According to PBEsol on HSE06 geometries, a vacancy of Mg in MgO (Fm-3m) (charge 0, spin 1, about D4h symmetry, nucleus: Mg with 6 O at 2.04 to 2.14 Å, 2.14 Å from the atom with the most spin, mean of 8 alike) (remark: HSE06, which gave the structure, may spread the hole too far) has a C_Q(²⁵Mg) of 1.24 MHz and a net spin within the atom's Voronoi cell of -0.003 electrons.